DFT results

formula; system; method; remark; F 1s binding energy (referenced to the vacuum level of the adsorbate-free surface, calibrated to one measured line) [eV]
hydroxylated m-HfO2(001) at a bridging OH coverage of 7.6 nm⁻²; F atom (bonded to Hf of the surface) of reacted ClF3 (split into ClF2 (on Hf and O) and F (on Hf)), coverage 0.95 per nm²; r2SCAN ΔSCF on r2SCAN+rVV10 geometries; "its lab check passed, but had no case like this; other products may be lower"; 688.65